surface reaction BHOC(CF3)(CHC(CF3)(O))(ads) → hfac(ads) + BH(ads) on Ir(100), hfac: hexafluoroacetylacetonate by r2SCAN+rVV10//rev-vdW-DF2 (remark: not checked against measurements) -> ΔE_rxn (species adsorbed separately) -0.56 eV